1. Sr2ZrRuO6 (I4/m), +2.4% uniaxial strain along [100]: AM05 density of states within about 0.2 eV of the Fermi level 0.284 states/eV per atom, spin polarisation near the Fermi level -77.79 %, largest spin moment on one atom 1.293 μB
2. ordered W0.5Mo0.5Te2, atomically thin sheet: GGA-PBEsol density of states within about 0.2 eV of the Fermi level 0.196 states/eV per atom
3. rock salt TiN, -1.2% strain applied along the [111] axis: TPSS density of states within about 0.2 eV of the Fermi level 0.414 states/eV per atom, mean Fermi velocity 7.153 10⁵ m/s, energy relative to the unstrained cell 2.014 meV/atom, uniaxial stress, positive in tension -4.973 GPa
4. CSi3 (P3m1), biaxially strained by +2.4% in the (0001) plane: GGA-PBEsol density of states within about 0.2 eV of the Fermi level 0.098 states/eV per atom
5. MnP-type NiSi, +1% strain applied along the [010] axis: AM05 density of states within about 0.2 eV of the Fermi level 0.236 states/eV per atom, energy relative to the unstrained cell 0.365 meV/atom, uniaxial stress, positive in tension 0.732 GPa
6. CuCo (P-6m2), biaxially strained by -0.8% in the (11-20) plane: DFT-LDA density of states within about 0.2 eV of the Fermi level 1.193 states/eV per atom, mean Fermi velocity 2.781 10⁵ m/s, spin polarisation near the Fermi level -65.85 %, largest spin moment on one atom 1.429 μB
7. CoRh (P-6m2), biaxially strained by +1.2% in the (10-10) plane: vdW-DF density of states within about 0.2 eV of the Fermi level 1.121 states/eV per atom, mean Fermi velocity 3.590 10⁵ m/s, spin polarisation near the Fermi level -37.47 %, largest spin moment on one atom 1.939 μB, energy relative to the unstrained cell 4.230 meV/atom, mean in-plane stress, positive in tension 4.089 GPa
8. Sn2CSi (P3m1): r²SCAN density of states within about 0.2 eV of the Fermi level 0.129 states/eV per atom
9. CoAuCu2Sn4 (P3m1): WC density of states within about 0.2 eV of the Fermi level 0.442 states/eV per atom
10. MnNi (P-6m2): WC (remark: not the ground state; doubtful) density of states within about 0.2 eV of the Fermi level 1.500 states/eV per atom, mean Fermi velocity 2.671 10⁵ m/s
11. ordered Si0.5Sn0.5 (P3m1): GGA-PBEsol density of states within about 0.2 eV of the Fermi level 0.175 states/eV per atom
12. SnAlLa6 (P4/mmm): GGA-PBEsol density of states within about 0.2 eV of the Fermi level 1.366 states/eV per atom